Calculated properties

formula & symmetry & system & method & remark & result & experimental value \\
\hline
GeSiCSn & R3m, No. 160 & - & DFT (LDA) & - & DOS near E$_F$ (about ±0.4 eV) 0.054 states/eV per atom & - \\
RuPdGe2 & P21 & (100) surface, 4.8 Å film & DFT-PBE & - & IP 4.69 eV & - \\
α-MgPd3 & I4/mmm & neutral Pd vacancy (site 2 of 3), 32-atom cell & DFT-PBE & - & mean outward relaxation of the nearest neighbours around the defect -0.030 Å; displacement d$_{max}$ of the most displaced host atom 0.060 Å & - \\
(11$\bar{2}$0)-oriented δ-WN surface & P$\bar{6}$m2, No. 187 & 5.7 Å thick film & DFT-PBE & doubtful & DOS near E$_F$ (about ±0.2 eV) 0.346 states/eV per atom & - \\
(11$\bar{2}$0)-oriented CuPt-ordered InP$_{0.5}$As$_{0.5}$ surface & R3m, No. 160 & 6.4 Å thick film & PET-OMat-S (machine-learned potential) & - & surface energy 0.53 J/m² & - \\
Ga$_4$AlPAs$_4$ & Cm, No. 8 & neutral point defect Al$_{Ga}$ (site 2 of 4), 30-atom simulation cell & PBE0@PBE & - & theoretical largest energy gap near the Fermi level 2.554 eV; theoretical energy gap between occupied and unoccupied states 2.554 eV & - \\
Sb$_2$SSeI$_2$ & Pmn2$_1$, No. 31 & point defect Si$_{Sb}$ (5-fold site), site fraction 1/8 & PBE+D3(BJ) & - & total magnetic moment per cell 1 μ_B; max. atomic spin moment m$_s$ 0.201 μ_B & - \\
LaScCo$_2$Te$_2$ & P$\bar{4}$m2, No. 115 & - & DFT (r2SCAN) & doubtful: it includes the strain energy of another functional's geometry & mixing energy relative to ScCoTe and LaCoTe in the F$\bar{4}$3m structure 77.14 meV/atom & - \\
(001)-oriented YSc$_2$N$_3$ surface & Cmcm, No. 63 & 11.7 Å thick film & BLYP & doubtful: it includes the strain energy of another functional's geometry & surface energy 0.75 J/m² & - \\
(10$\bar{1}$0)-oriented wurtzite AlN surface & - & 10.8 Å thick film & HSE06@PBE & - & theoretical energy gap 3.94 eV & bulk AlN (wurtzite, P63mc): band gap = 6.2 eV (298 K) \\
TiGeSi & - & (010)-cut slab, with a thickness of about 9 Å, orientation given in the ordered crystal's own axes & DFT-PBE & - & DOS near E$_F$ (about ±0.2 eV) 0.859 states/eV per atom & - \\
HfZrTi$_2$O$_8$ & Pmmm, No. 47 & - & PBEsol+U & - & theoretical energy gap 2.18 eV & - \\
WS$_2$ & P6$_3$/mmc, No. 194 & 2D form, 2L & PBE+D3(BJ) & - & theoretical energy gap 1.37 eV & WS2 (P63/mmc): optical gap = 2.11 eV (monolayer, A exciton energy, spectroscopic ellipsometry) \\
GeSi$_2$O$_6$ & C2, No. 5 & point defect Ga$_{Si}$, site fraction 1/8 & DFT (LDA) & doubtful: it includes the strain energy of another functional's geometry & substitutional energy 5.92 eV & - \\
zinc-blende InAs & F$\bar{4}$3m, No. 216 & neutral point defect In$_{i}$, supercell of 32 atoms, under arsenic-rich conditions & PET-OMat-S (machine-learned potential) & - & defect formation energy 2.41 eV & - \\
NiGe & - & (001)-cut slab, thickness ~9 Å, Si replacing the outermost Ge atoms & DFT-PBE & doubtful & DOS near E$_F$ (about ±0.2 eV) 0.506 states/eV per atom & - \\
calcite-type FeBO$_3$ & - & - & r2SCAN+rVV10 & not the ground state & DOS near E$_F$ (about ±0.4 eV) 0.037 states/eV per atom; spin polarisation in the vicinity of the Fermi level -18.67 %; max. atomic spin moment m$_s$ 4.213 μ_B & ordered moment = 4.7 μB (for Fe, 77 K) \\
chalcopyrite ZnSnAs2 & I-42d & (110) surface, 6.2 Å film & optB88-vdW & - & IP 4.93 eV & - \\
PbHCl & P6$_3$/mmc, No. 194 & - & DFT-PBEsol & - & DOS near E$_F$ (about ±0.4 eV) 0.096 states/eV per atom & - \\
ordered Al$_{0.75}$Ga$_{0.25}$As & Pm$\bar{3}$m, No. 221 & - & DFT-PBEsol & doubtful & mixing energy relative to AlAs and GaAs in the Fm$\bar{3}$m structure 2.596 meV/atom & - \\
BiYO3 & P3m1 & (11-20) surface, 7.5 Å film & DFT-PBE & - & surface energy 0.42 J/m² & - \\
MgCd$_4$HgSe$_3$S$_3$ & Cm, No. 8 & - & DFT-PBEsol & - & theoretical energy gap 0.68 eV & - \\
In$_4$AsSb$_2$P & Pm, No. 6 & - & DFT (LDA) & - & average volume per atom 29.5 Å^3/atom & - \\
(001)-oriented orthorhombic NaO$_4$Cl surface & - & 3.6 Å thick film & DFT-PBEsol & - & CBM depth below vacuum 1.91 eV & - \\